Computed values

compound & case & theory & remark & initial-state O 1s core-level shift (CLS) from the mean O binding energy in the defect-free film [eV] & defect-induced initial-state shift in the O 1s binding energy of the same atom [eV] \\
\hline
amorphous InGaZnO$_4$ (a-InGaZnO$_4$) & O atom (bonded to 3 In and 1 Zn; 3.56 Å from the defect) (the higher in shift of 2 such) at interstitial H (charge -1; as H on metal; nearest metals In at 1.7 Å, Ga at 1.9 Å, Ga at 2.9 Å, In at 3.4 Å and In at 3.5 Å) & r2SCAN & not checked against measurements; a learned potential made the glass; usually not the lowest form at this charge; without the cell's charged background, about 0.2 eV higher per unit of positive charge; with the core hole its sign may differ & 0.21 & 0.09 \\